Computed values

| Formula | Case | Method | Remark | Lowest formation energy of an interfacial W vacancy (against bulk W) [eV] | Lowest formation energy of an interfacial W interstitial (against bulk W) [eV] |
|---|---|---|---|---|---|
| coincidence interface of W(110) with N-terminated TiN(111) | near-coincidence 14:13 cell, rotated through 0.8°, TiN layer under 0.8% and -2.2% in-plane strain | r²SCAN | an idealized interface | 0.93 | 2.73 |